DFT results

We ran PW6B95-D3(BJ)//ωB97X-D3(BJ) on the product complex for MoF6 + SiH(NH2)3 → MoHF5 + SiF(NH2)3 in the gas phase (singlet; second reactant: a molecular model of a hydride on nitride; surface modeled: silicon nitride) (remark: not checked against measurements) and found that its enthalpy at 298 K relative to the separated reactants is -148.7 kJ/mol.
We ran rev-vdW-DF2 on CH3O* on Co/Si-terminated CoSi2(110) (remark: this method missed its lab check) and found that its formation energy (against CH4(g), H2O(g) and H2(g)) is -0.17 eV.
When orthorhombic antipolar HfO2 (space group No. 61, Pbca) containing erbium on 18.8% of its cation sites and charge-balancing oxygen vacancies on 4.69% of its O sites (fully relaxed, single Hf26Er6O61 SQS) is calculated with r2SCAN+rVV10 (remark: not checked against measurements; a more distorted form of the stress-free antipolar phase is lower), the shortest edge of the pseudocubic cell is 5.065 Å, the middle edge of the pseudocubic cell is 5.116 Å and the longest edge of the pseudocubic cell is 5.237 Å.
When α-Ca (single-crystalline, (001) top surface, I ∥ [110], specularity parameter p = 0 at all surfaces) is calculated with r2SCAN + a Boltzmann size-effect model, the thin-film resistivity at 295 K (5 nm thick) is 20.8 μΩ cm, the thin-film resistivity at 295 K (10 nm thick) is 14.0 μΩ cm and the thin-film resistivity at 295 K (20 nm thick) is 10.1 μΩ cm.